{"formula": "Au2Al", "sg": "Cmc21", "case": "(010) surface, 8.8 Å film", "xc": "GAM", "remark": "doubtful: it includes the strain energy of another functional's geometry", "surface energy σ [J/m2]": 1.0}
{"formula": "ordered InP₀.₅As₀.₅", "sg": "P4/mmm", "case": "(110) facet, d_slab = 13.9 Å", "xc": "PBEsol+D3(BJ)", "remark": "doubtful: it includes the strain energy of another functional's geometry", "surface energy σ [J/m2]": 0.8}
{"formula": "Au₂PdSn₄", "sg": "C2/m", "case": "(010) facet, d_slab = 4.2 Å", "xc": "HSE06", "remark": "doubtful: it includes the strain energy of another functional's geometry", "surface energy σ [J/m2]": 0.7}
{"formula": "RhCo3", "sg": "Pm-3m", "case": "(311) surface, 6.5 Å film", "xc": "GGA-PBEsol", "surface energy σ [J/m2]": 2.8}
{"formula": "ordered Cd₀.₂₅Zn₀.₇₅S", "sg": "Pmn2₁", "case": "(100) facet, d_slab = 9.6 Å", "xc": "Stillinger-Weber (force field)", "surface energy σ [J/m2]": 1.1}
{"formula": "CoNiZr₄", "sg": "I422", "case": "(100) facet, d_slab = 6.3 Å", "xc": "r²SCAN", "surface energy σ [J/m2]": 2.0}
{"formula": "Ba₂CuPt", "sg": "R3m", "case": "(112̄0) facet, d_slab = 8.9 Å", "xc": "PET-MAD-S 1.6 (machine-learned potential)", "surface energy σ [J/m2]": 0.6}
{"formula": "CuPd₈", "sg": "I4/mmm", "case": "(110) facet, d_slab = 11.5 Å", "xc": "HSE06", "remark": "doubtful: it includes the strain energy of another functional's geometry", "surface energy σ [J/m2]": 1.5}